amorphous gallium zinc oxide with an atomic Ga:Zn ratio of 2:1, Ga atom (bonded to 4 O; to 5 O without the defect; 2.38 Å from the defect) at an O vacancy (charge 0; the missing O was bonded to 2 Ga and 1 Zn; nearest metals Ga at 1.7 Å, Zn at 1.7 Å, Ga at 2.4 Å, Ga at 3.2 Å and Ga at 3.5 Å)
functional: DFT (r2SCAN)
remark: such values missed their lab check; a learned potential made the glass
gallium-71 quadrupolar coupling C_Q: -15.2 MHz
EFG asymmetry parameter η: 0.55